Simulation summary

With r2SCAN+rVV10, we obtain for 1T-chromium disulfide an unscreened Drude plasma frequency ħω_p of 3.56 eV, a lowest of the three principal unscreened plasma energies of 3.18 eV, a position of the lowest plasmon resonance of 22.06 eV, an opaque-surface solar absorptance α_sol of 59 %, a T_vis of a 10 nm film of 49 % and an energy width ΔE of the hyperbolic window of 0.00 eV.
Calculations on LaYPt4Ge4 (P4mm) with r2SCAN yield an unscreened Drude plasma frequency ħω_p of 4.57 eV, a lowest of the three principal unscreened plasma energies of 2.54 eV, a position of the lowest plasmon resonance of 15.76 eV, a Q_LSP (−ε′/ε″) at 633 nm of 0.32, an opaque-surface solar absorptance α_sol of 42 % and a T_vis of a 10 nm film of 39 %.
Calculations on RhNi₂La₂ (Immm) with r2SCAN yield an unscreened Drude plasma frequency ħω_p of 3.41 eV, a lowest of the three principal unscreened plasma energies of 2.78 eV, a position of the lowest plasmon resonance of 10.34 eV, an opaque-surface solar absorptance α_sol of 43 %, a T_vis of a 10 nm film of 18 % and an energy width ΔE of the hyperbolic window of 0.00 eV.
Calculations on In₃PdMg₄ (P4/mmm) with r2SCAN yield an unscreened Drude plasma frequency ħω_p of 7.70 eV, a lowest of the three principal unscreened plasma energies of 6.51 eV, a position of the lowest plasmon resonance of 11.73 eV, a Q_LSP (−ε′/ε″) at 633 nm of 1.5, an opaque-surface solar absorptance α_sol of 17 % and a T_vis of a 10 nm film of 20 %.
With r2SCAN, we obtain for Cu₁₀MgY (Pmmm) an unscreened Drude plasma frequency ħω_p of 5.64 eV, a lowest of the three principal unscreened plasma energies of 4.66 eV, a position of the lowest plasmon resonance of 8.34 eV, a Q_LSP (−ε′/ε″) at 633 nm of 0.99, an opaque-surface solar absorptance α_sol of 25 % and a T_vis of a 10 nm film of 35 %.
With r2SCAN, we obtain for CaAg3O4 (Pm-3n) an unscreened Drude plasma frequency ħω_p of 2.99 eV, a position of the lowest plasmon resonance of 1.75 eV, a transparency window width above the plasmon energy of 0.23 eV, an opaque-surface solar absorptance α_sol of 55 %, a T_vis of a 10 nm film of 66 % and an average interband ε₂ between 800 and 2500 nm of 12.
Calculations on AlHfRu₂ (P4/mmm) with r2SCAN yield an unscreened Drude plasma frequency ħω_p of 5.34 eV, a lowest of the three principal unscreened plasma energies of 4.82 eV, a position of the lowest plasmon resonance of 16.35 eV, an opaque-surface solar absorptance α_sol of 50 %, a T_vis of a 10 nm film of 33 % and an energy width ΔE of the hyperbolic window of 0.00 eV.
Calculations on Sn₂Mg (R3̄m) with r2SCAN yield an unscreened Drude plasma frequency ħω_p of 4.57 eV, a lowest of the three principal unscreened plasma energies of 4.20 eV, a position of the lowest plasmon resonance of 13.28 eV, an interband transition threshold of 0.48 eV, an opaque-surface solar absorptance α_sol of 38 % and a T_vis of a 10 nm film of 10 %.
Calculations on Zn₄Pd₂Ni (I4/mmm) with r2SCAN yield an unscreened Drude plasma frequency ħω_p of 6.62 eV, a lowest of the three principal unscreened plasma energies of 6.23 eV, a position of the lowest plasmon resonance of 12.14 eV, a Q_LSP (−ε′/ε″) at 633 nm of 0.85, an opaque-surface solar absorptance α_sol of 30 % and a T_vis of a 10 nm film of 35 %.
Calculations on Y₄AsP₂S (P2/m) with r2SCAN yield an unscreened Drude plasma frequency ħω_p of 3.96 eV, a position of the lowest plasmon resonance of 1.24 eV, a transparency window width above the plasmon energy of 0.28 eV, an opaque-surface solar absorptance α_sol of 62 %, a T_vis of a 10 nm film of 54 % and an energy width ΔE of the hyperbolic window of 0.00 eV.
Calculations on h-Al₂Ti with r2SCAN yield an unscreened Drude plasma frequency ħω_p of 3.61 eV, a lowest of the three principal unscreened plasma energies of 3.11 eV, a position of the lowest plasmon resonance of 16.77 eV, an opaque-surface solar absorptance α_sol of 43 %, a T_vis of a 10 nm film of 22 % and an energy width ΔE of the hyperbolic window of 0.00 eV.
With r2SCAN, we obtain for Sr3Ag4Sn2 (C2/m) an unscreened Drude plasma frequency ħω_p of 3.19 eV, a lowest of the three principal unscreened plasma energies of 2.21 eV, a position of the lowest plasmon resonance of 10.64 eV, a Q_LSP (−ε′/ε″) at 633 nm of 0.19, an opaque-surface solar absorptance α_sol of 44 % and a T_vis of a 10 nm film of 32 %.